Computed values

ordered Ge0.25Si0.75 (Fmm2, No. 42) by GFN1-xTB (tight binding) → Voigt–Reuss–Hill shear modulus 31.56 GPa, aggregate Young's modulus Y (VRH) 83.04 GPa
HfWFe2 (P4/mmm, No. 123) by SevenNet-l3i5 (machine-learned potential) → Voigt–Reuss–Hill shear modulus 42.36 GPa, aggregate Young's modulus Y (VRH) 118.3 GPa, Poisson's ratio (Hill) 0.397, isotropic aggregate V_P 4.289 km s⁻¹, polycrystalline transverse sound velocity 1.774 km s⁻¹, Θ_D (elastic) 244.4 K
BaNCOCl (P21/m) by SevenNet-l3i5 (machine-learned potential) → Voigt–Reuss–Hill shear modulus 13.61 GPa, aggregate Young's modulus Y (VRH) 35.39 GPa, Poisson's ratio (Hill) 0.300, isotropic aggregate V_P 3.680 km s⁻¹, polycrystalline transverse sound velocity 1.966 km s⁻¹, Θ_D (elastic) 239.8 K
CdZn4S4Se (R3m) by Stillinger-Weber (force field) → Voigt–Reuss–Hill shear modulus 33.80 GPa, aggregate Young's modulus Y (VRH) 89.01 GPa, second-order elastic constant C11 126.8 GPa, second-order elastic constant C12 56.68 GPa, second-order elastic constant C13 56.01 GPa, second-order elastic constant C33 137.4 GPa
NaCu3O2 (R-3m, No. 166) by MACE-MPA-0 (machine-learned potential) → Voigt–Reuss–Hill shear modulus 6.14 GPa, aggregate Young's modulus Y (VRH) 17.89 GPa, second-order elastic constant C11 86.67 GPa, second-order elastic constant C12 74.48 GPa, second-order elastic constant C13 58.87 GPa, second-order elastic constant C33 84.03 GPa
IrCuAl6 (P-6m2) by PET-OMat-S (machine-learned potential) → Voigt–Reuss–Hill shear modulus 16.06 GPa, aggregate Young's modulus Y (VRH) 46.04 GPa, second-order elastic constant C11 149.0 GPa, second-order elastic constant C12 145.1 GPa, second-order elastic constant C13 59.18 GPa, second-order elastic constant C33 211.4 GPa
BSb (F-43m) by r²SCAN → Voigt–Reuss–Hill shear modulus 90.95 GPa, aggregate Young's modulus Y (VRH) 211.6 GPa, second-order elastic constant C11 198.1 GPa, second-order elastic constant C12 58.10 GPa, second-order elastic constant C44 108.4 GPa
BiRuO3 (R3c, No. 161) by SevenNet-l3i5 (machine-learned potential) → Voigt–Reuss–Hill shear modulus 39.67 GPa, aggregate Young's modulus Y (VRH) 108.6 GPa, second-order elastic constant C11 235.4 GPa, second-order elastic constant C12 165.5 GPa, second-order elastic constant C13 112.9 GPa, second-order elastic constant C33 124.9 GPa
Ca2FeCoO6 (Fm-3m, No. 225) by PET-OMat-S (machine-learned potential) → Voigt–Reuss–Hill shear modulus 55.33 GPa, aggregate Young's modulus Y (VRH) 145.6 GPa, second-order elastic constant C11 177.8 GPa, second-order elastic constant C12 108.6 GPa, second-order elastic constant C44 75.78 GPa, Poisson's ratio (Hill) 0.316
LiTlIn2C2 (P-6m2, No. 187) by PET-MAD-S 1.6 (machine-learned potential) → Voigt–Reuss–Hill shear modulus 15.61 GPa, aggregate Young's modulus Y (VRH) 40.51 GPa, second-order elastic constant C11 69.68 GPa, second-order elastic constant C12 32.41 GPa, second-order elastic constant C13 13.56 GPa, second-order elastic constant C33 50.67 GPa
ScGaO3 (R32, No. 155) by PBE → Voigt–Reuss–Hill shear modulus 77.53 GPa, aggregate Young's modulus Y (VRH) 204.0 GPa, second-order elastic constant C11 315.5 GPa, second-order elastic constant C12 148.1 GPa, second-order elastic constant C13 116.5 GPa
aluminum arsenide by MACE-MPA-0 (machine-learned potential) → Voigt–Reuss–Hill shear modulus 35.30 GPa, aggregate Young's modulus Y (VRH) 93.10 GPa, E − E_WZ -0.32 meV/atom, Poisson's ratio (Hill) 0.319, empirically predicted hardness H_V 5.330 GPa, isotropic aggregate V_P 6.055 km s⁻¹ [expt.: shear modulus 42.4 GPa, Young's modulus 116 GPa, Poisson's ratio 0.27, Vickers hardness 5 GPa (zincblende), longitudinal speed of sound 5.7 km/s (approximate, derived from GaAs/AlAs superlattice line frequencies with elastic model, along growth axis, Raman folded acoustic phonons)]